Calculated properties

1. amorphous oxide of In and Zn in the atomic ratio 5:1, O atom (bonded to 4 In; 3.39 Å from the defect) at an O vacancy (charge +2; the missing O was bonded to 3 In and 1 Zn; nearest metals Zn at 2.1 Å, In at 2.4 Å, In at 2.5 Å, In at 2.6 Å and In at 3.1 Å): LAK on r2SCAN geometries (remark: such values missed their lab check; a learned potential made the glass) quadrupole coupling C_Q of ¹⁷O 3.00 MHz
2. amorphous In-Ga-Zn oxide (In:Ga:Zn = 1:1:4), O atom (bonded to 3 In and 1 Zn; 3.11 Å from the defect) at an O vacancy with one H 4.2 Å away (charge -1; as H on metal; the missing O was bonded to 4 Zn; the metals nearest to the vacant site are Zn at 1.5 Å, Zn at 1.7 Å, In at 2.1 Å, Zn at 2.7 Å and Zn at 3.3 Å): LAK on r2SCAN geometries (remark: such values missed their lab check; a learned potential made the glass; it may ionize in a larger cell; metals trap two of the electrons, and in HSE06 such forms are almost never as stable as charge +1) quadrupole coupling C_Q of ¹⁷O -2.20 MHz
3. amorphous oxide of In and Zn in the atomic ratio 1:5, O atom (bonded to 2 In and 2 Zn; 3.74 Å from the defect) at interstitial H (charge -1; as H on metal; nearest metals Zn at 1.7 Å, In at 1.9 Å, Zn at 2.7 Å, Zn at 2.8 Å and Zn at 3.0 Å): DFT-r2SCAN (remark: such values missed their lab check; a learned potential made the glass; usually not the lowest form at this charge; includes a lasting rearrangement of the glass) quadrupole coupling C_Q of ¹⁷O -2.84 MHz, field-gradient asymmetry η 0.62
4. glassy Ga2O3, O atom (bonded to 3 Ga; 3.15 Å from the defect) at interstitial H (charge -1; as a hydroxyl; nearest metals Ga at 2.4 Å, Ga at 2.4 Å, Ga at 2.9 Å, Ga at 3.3 Å and Ga at 3.4 Å): DFT-r2SCAN (remark: such values missed their lab check; a learned potential made the glass; metals trap two of the electrons; includes a lasting rearrangement of the glass) quadrupole coupling C_Q of ¹⁷O 5.71 MHz, field-gradient asymmetry η 0.50
5. amorphous InGaZnO_x (In/Ga/Zn molar ratio 1/2/1), O atom (bonded to 1 In, 1 Ga and 1 Zn; 2.95 Å from the defect) at interstitial H (charge +1; as a hydroxyl; nearest metals Ga at 2.4 Å, Ga at 2.5 Å, Zn at 2.9 Å, In at 3.1 Å and Ga at 3.2 Å): HSE06 on r2SCAN geometries (remark: such values missed their lab check; a learned potential made the glass; the sign means little, as η is near 1) quadrupole coupling C_Q of ¹⁷O 5.52 MHz
6. amorphous oxide of In and Ga in the atomic ratio 1:2, O atom (bonded to 4 In; to 3 In without the defect; 3.74 Å from the defect) at an O vacancy holding one H (charge -1; as H on metal; the missing O was bonded to 1 In and 3 Ga; nearest metals Ga at 1.4 Å, Ga at 2.0 Å, Ga at 2.3 Å, In at 3.1 Å and Ga at 3.3 Å): LAK on r2SCAN geometries (remark: such values missed their lab check; a learned potential made the glass; metals trap two of the electrons, and in HSE06 such forms are almost never as stable as charge +1) quadrupole coupling C_Q of ¹⁷O -3.63 MHz
7. amorphous InGaZnO_x (In/Ga/Zn molar ratio 1/4/1), O atom (bonded to 2 Ga and 1 Zn; 3.05 Å from the defect) at interstitial H (charge -1; as a hydroxyl; nearest metals Zn at 2.3 Å, Ga at 2.3 Å, In at 2.5 Å, Ga at 2.8 Å and Ga at 3.0 Å): HSE06 on r2SCAN geometries (remark: such values missed their lab check; a learned potential made the glass; metals trap two of the electrons, and in HSE06 such forms are almost never as stable as charge +1) quadrupole coupling C_Q of ¹⁷O 4.90 MHz
8. amorphous In-Zn oxide (In:Zn = 1:3), O atom (bonded to 2 In and 2 Zn; 2.93 Å from the defect) at an O vacancy holding two H (charge 0; as two H on metals; the missing O was bonded to 1 In and 3 Zn; nearest metals In at 2.0 Å, Zn at 2.1 Å, Zn at 2.1 Å, Zn at 2.3 Å and In at 3.3 Å): DFT-r2SCAN (remark: such values missed their lab check; a learned potential made the glass) quadrupole coupling C_Q of ¹⁷O -2.76 MHz, field-gradient asymmetry η 0.28
9. amorphous oxide of In and Zn in the atomic ratio 2:1, O atom (bonded to 2 In and 1 Zn; to 4 In without the defect; 3.01 Å from the defect) at interstitial H (charge -1; as H on metal; nearest metals In at 1.8 Å, In at 1.9 Å, In at 3.0 Å, In at 3.4 Å and Zn at 3.7 Å): LAK on r2SCAN geometries (remark: such values missed their lab check; a learned potential made the glass; usually not the lowest form at this charge; includes a lasting rearrangement of the glass) quadrupole coupling C_Q of ¹⁷O 3.23 MHz
10. amorphous oxide of In and Ga in the atomic ratio 1:5, O atom (bonded to 3 Ga; to 4 Ga without the defect; 3.03 Å from the defect) at an O vacancy (charge +2; the missing O was bonded to 3 Ga; nearest metals Ga at 2.1 Å, Ga at 2.5 Å, Ga at 2.8 Å, Ga at 3.1 Å and Ga at 3.2 Å): LAK on r2SCAN geometries (remark: such values missed their lab check; a learned potential made the glass) quadrupole coupling C_Q of ¹⁷O 3.69 MHz
11. amorphous oxide of Ga and Zn in the atomic ratio 1:2, O atom (bonded to 1 Ga and 3 Zn; 2.91 Å from the defect) at an O vacancy with one H 2.1 Å away (charge +1; as H on metal; the missing O was bonded to 3 Ga; the metals nearest to the vacant site are Ga at 1.9 Å, Ga at 2.2 Å, Ga at 2.4 Å, Zn at 2.6 Å and Zn at 2.7 Å): DFT-r2SCAN (remark: such values missed their lab check; a learned potential made the glass) quadrupole coupling C_Q of ¹⁷O -3.09 MHz, field-gradient asymmetry η 0.80
12. amorphous In-Ga-Zn oxide (In:Ga:Zn = 5:1:3), O atom (bonded to 2 In and 2 Zn; 3.24 Å from the defect) at an O vacancy holding one H (charge +1; as H on metal; the missing O was bonded to 1 In, 1 Ga and 1 Zn; nearest metals Ga at 1.7 Å, Zn at 1.8 Å, In at 2.3 Å, Zn at 3.4 Å and In at 3.5 Å): DFT-r2SCAN (remark: such values missed their lab check; a learned potential made the glass) quadrupole coupling C_Q of ¹⁷O 3.92 MHz, field-gradient asymmetry η 0.22
13. amorphous InGaZnO_x (In/Ga/Zn molar ratio 3/1/1), O atom (bonded to 2 In and 1 Ga at 1.90 to 2.11 Å), defect-free, quenched sample 8: r2SCAN with semicore states (remark: such values missed their lab check; a learned potential made the glass) quadrupole coupling C_Q of ¹⁷O 4.98 MHz
14. amorphous In-Ga-Zn oxide (In:Ga:Zn = 2:1:3), O atom (bonded to 2 In and 2 Zn; 2.84 Å from the defect) at an O vacancy holding two H (charge +2; as one H on metal and a hydroxyl; the missing O was bonded to 3 In and 1 Zn; nearest metals In at 2.1 Å, In at 2.1 Å, Zn at 2.5 Å, In at 2.6 Å and Zn at 3.2 Å): DFT-r2SCAN (remark: such values missed their lab check; a learned potential made the glass) quadrupole coupling C_Q of ¹⁷O 1.74 MHz, field-gradient asymmetry η 0.66
15. glassy In2O3, O atom (bonded to 3 In; 3.09 Å from the defect) at an O vacancy with one H 2.8 Å away (charge -1; as H on metal; the missing O was bonded to 4 In; the metals nearest to the vacant site are In at 1.8 Å, In at 2.1 Å, In at 2.1 Å, In at 2.6 Å and In at 3.7 Å): HSE06 on r2SCAN geometries (remark: such values missed their lab check; a learned potential made the glass; it may ionize in a larger cell; metals trap two of the electrons, and in HSE06 such forms are almost never as stable as charge +1) quadrupole coupling C_Q of ¹⁷O 4.32 MHz
16. amorphous oxide of In and Ga in the atomic ratio 3:1, O atom (bonded to 2 In and 1 Ga; 2.98 Å from the defect) at interstitial H (charge +1; as a hydroxyl; nearest metals Ga at 2.5 Å, In at 2.5 Å, In at 2.6 Å, In at 2.6 Å and In at 3.1 Å): LAK on r2SCAN geometries (remark: such values missed their lab check; a learned potential made the glass) quadrupole coupling C_Q of ¹⁷O 5.08 MHz
17. amorphous oxide of Ga and Zn in the atomic ratio 5:1, O atom (bonded to 3 Ga; 2.49 Å from the defect) at an O vacancy holding one H (charge +1; as H on metal; the missing O was bonded to 3 Ga; nearest metals Ga at 1.6 Å, Ga at 2.0 Å, Ga at 3.0 Å, Ga at 3.1 Å and Zn at 3.3 Å): DFT-r2SCAN (remark: such values missed their lab check; a learned potential made the glass; includes a lasting rearrangement of the glass) quadrupole coupling C_Q of ¹⁷O 5.46 MHz, field-gradient asymmetry η 0.55
18. amorphous oxide of In and Ga in the atomic ratio 1:1, O atom (bonded to 2 In and 2 Ga; 2.96 Å from the defect) at interstitial H (charge -1; as H on metal; nearest metals In at 1.8 Å, In at 2.2 Å, In at 2.5 Å, Ga at 3.0 Å and Ga at 3.2 Å): DFT-r2SCAN (remark: such values missed their lab check; a learned potential made the glass; usually not the lowest form at this charge) quadrupole coupling C_Q of ¹⁷O 2.93 MHz, field-gradient asymmetry η 0.15
19. amorphous In-Ga-Zn oxide (In:Ga:Zn = 3:2:1), O atom (bonded to 1 In and 2 Ga at 1.84 to 2.06 Å), defect-free, quenched sample 6: r2SCAN with semicore states (remark: such values missed their lab check; a learned potential made the glass) quadrupole coupling C_Q of ¹⁷O 5.60 MHz
20. amorphous oxide of Ga and Zn in the atomic ratio 1:1, O atom (bonded to 1 Ga and 3 Zn; 3.99 Å from the defect) at an O vacancy holding one H (charge -1; as H on metal; the missing O was bonded to 1 Ga and 2 Zn; nearest metals Zn at 1.5 Å, Zn at 2.1 Å, Ga at 2.7 Å, Ga at 2.9 Å and Ga at 3.4 Å): LAK on r2SCAN geometries (remark: such values missed their lab check; a learned potential made the glass; metals trap two of the electrons) quadrupole coupling C_Q of ¹⁷O 3.88 MHz
21. amorphous Ga-Zn oxide (Ga:Zn = 1:5), O atom (bonded to 4 Zn at 1.92 to 2.12 Å), defect-free, quenched sample 5: r2SCAN with semicore states (remark: such values missed their lab check; a learned potential made the glass) quadrupole coupling C_Q of ¹⁷O -1.81 MHz
22. amorphous InGaZnO_x (In/Ga/Zn molar ratio 2/1/1), O atom (bonded to 2 In and 2 Ga at 1.85 to 2.39 Å), defect-free, quenched sample 8: r2SCAN with semicore states (remark: such values missed their lab check; a learned potential made the glass) quadrupole coupling C_Q of ¹⁷O -3.05 MHz
23. amorphous oxide of Ga and Zn in the atomic ratio 2:1, O atom (bonded to 3 Ga; 3.03 Å from the defect) at an O vacancy holding one H (charge +1; as H on metal; the missing O was bonded to 2 Ga and 1 Zn; nearest metals Ga at 1.7 Å, Zn at 3.0 Å, Ga at 3.0 Å, Ga at 3.2 Å and Ga at 3.5 Å): HSE06 on r2SCAN geometries (remark: such values missed their lab check; a learned potential made the glass; includes a lasting rearrangement of the glass) quadrupole coupling C_Q of ¹⁷O 4.93 MHz
24. glassy InGaZnO4, O atom (bonded to 1 Ga and 2 Zn; 2.55 Å from the defect) at an O vacancy holding one H (charge -1; as H on metal; the missing O was bonded to 2 In, 1 Ga and 1 Zn; nearest metals In at 1.8 Å, Zn at 1.9 Å, Ga at 2.3 Å, In at 2.6 Å and Zn at 3.0 Å): DFT-r2SCAN (remark: such values missed their lab check; a learned potential made the glass; it may ionize in a larger cell; metals trap two of the electrons, and in HSE06 such forms are almost never as stable as charge +1) quadrupole coupling C_Q of ¹⁷O 5.38 MHz, field-gradient asymmetry η 0.26